We ran ωB97M-V//ωB97X-D3(BJ) on gaseous S(NMe2)2 (name: bis(dimethylamido)sulfur) and found that its change in the cation's energy on relaxing from the neutral's geometry is -1.00 eV.
We ran hybrid DFT (HSE06) on chromium at the tin position in rutile tin dioxide (space group #136) (minimum-energy configuration at every charge state) (remark: the spin is unsure; the supercell may bias an open shell's anisotropy; not checked against measurements) and found that its transition level above the valence band top at a hydrostatic volume change of -1.5% (+1/0) is 0.456 eV, its transition level above the valence band top at a hydrostatic volume change of +1.5% (+1/0) is 0.412 eV, its transition level above the valence band top at -2% biaxial strain in the (001) plane (+1/0) is 0.487 eV, its transition level above the valence band top at +2% biaxial strain in the (001) plane (+1/0) is 0.471 eV, its transition level above the valence band top at -1% strain under uniaxial stress along [100] (+1/0) is 0.433 eV and its transition level above the valence band top at +1% strain under uniaxial stress along [100] (+1/0) is 0.428 eV.
We ran optB88-vdW//rev-vdW-DF2 on the reaction CH2C* + O* → CHC* + OH* on Ir(100) (remark: the same calculation in rev-vdW-DF2 missed its lab check; a stray imaginary mode, so a lower structure may lie near) and found that its activation barrier from the separately adsorbed reactants is 1.09 eV.
When the band of the Hf-Cl stretch of Cl bonded to Hf (mixed with the Hf-N stretch of NH2 bonded to Hf and Si; one mode per cell) at the reacting site after the step N-H* + HfCl4 → N-HfCl3* + HCl on amorphous Si3N4 slab bearing 4.3 NH2 and 4.3 NH per square nanometer of surface (computational cell 1.2 nm² in area) is calculated with DFT (PBEsol) (remark: not checked against measurements; one small patch, and a learned potential made the glass; the product may have lower forms; less sure, as it couples to atoms that were held; rough, from few k-points), the infrared intensity (per cell, summed over both in-plane directions) is 4.9 km/mol.
We ran r2SCAN+rVV10 on r2SCAN geometries on (11-20) cleavage of hexagonal AlTi2C (space group #194) (MAX-phase structure, cut between atomic planes 1.53 Å apart, with Ti, Al and C outermost on both sides) (remark: not checked against measurements; r2SCAN probably overstates the clean faces' magnetism) and found that its rigid work of separation (both faces together, unrelaxed) is 5.89 J/m² and its peak traction (in rigid separation, estimated at r2SCAN's peak opening) is 36.6 GPa.
When Pt_2 on unpassivated Si(100) p(2×2) (buckled-dimer reconstruction) (lowest-energy structure found, surface reactions included) is calculated with rev-vdW-DF2 (remark: the same calculation in r2SCAN+rVV10 missed its lab check; an atom lies within the surface; it reacts with the surface, and a lower structure may well be missing), the binding energy per atom against isolated adatoms (positive if bound) is 0.68 eV and the energy per atom relative to the bulk metal is -0.29 eV.
When an O atom (bonded to 3 Ga at 1.86 to 2.21 Å) in amorphous Ga-Zn oxide (Ga:Zn = 2:1) (defect-free, quenched sample 4) is calculated with DFT (r2SCAN) (remark: such values missed their lab check; a learned potential made the glass), the quadrupole coupling C_Q of ¹⁷O is 6.56 MHz and the field-gradient asymmetry η is 0.26.
We ran DFT (r2SCAN) on an O atom (bonded to 3 Ga; 3.27 Å from the defect) at an O vacancy holding one H (charge -1; as H on metal; the missing O was bonded to 3 Ga; nearest metals Ga at 1.5 Å, Ga at 1.7 Å, Ga at 2.0 Å, Ga at 3.1 Å and Ga at 3.3 Å) in amorphous Ga2O3 (a-Ga2O3) (remark: not checked against measurements; a learned potential made the glass; metals trap two of the electrons; without the cell's charged background, about 0.2 eV higher per unit of positive charge; with the core hole its sign may differ) and found that its initial-state O 1s binding-energy shift (relative to its element's mean in the defect-free film) is 0.10 eV and its initial-state O 1s binding-energy shift (relative to the same atom without the defect) is -0.36 eV.
We ran B2GP-PLYP-D3(BJ)//ωB97X-D3(BJ) on gaseous SbH2(NiPr2) (name: (diisopropylamido)dihydridoantimony) (remark: not checked against measurements; the ion is at best metastable) and found that its adiabatic ionization energy is 7.17 eV, its adiabatic electron affinity is -0.29 eV and its anion vertical detachment energy is 1.06 eV.
When gaseous In(OAc)3 (name: tris(acetato)indium) is calculated with binary-encounter-Bethe (BEB) theory on G0W0 levels//ωB97X-D3(BJ) (remark: not checked against measurements), the electron-impact ionization rate coefficient (Maxwellian electrons, kT = 2 eV) is 3.1e-16 m³/s, the electron-impact ionization rate coefficient (Maxwellian electrons, kT = 3 eV) is 3.2e-15 m³/s, the electron-impact ionization rate coefficient (Maxwellian electrons, kT = 5 eV) is 2.5e-14 m³/s and the electron-impact ionization rate coefficient (Maxwellian electrons, kT = 10 eV) is 1.5e-13 m³/s.
We ran r2SCAN-D4//ωB97X-D3(BJ) on the abstraction reaction Ti(CH3)Cl3 + O → Ti(CH2)Cl3 + OH in the gas phase (remark: the same calculation in ωB97M-V missed its lab check on activation energies; a lower saddle may exist) and found that its activation enthalpy at 298 K (from separated reactants, triplet path) is -18.9 kJ/mol.
We ran ωB97X-D3(BJ) on the TS of the ligand exchange BBr(CH3)2(g) + Al(CH3)3(g) → B(CH3)3(g) + Al(CH3)2Br(g) (on the S = 0 spin surface) and found that its magnitude of the imaginary frequency is 192 cm-1 and its total Hirshfeld charge on the first reactant's atoms is 0.14 e.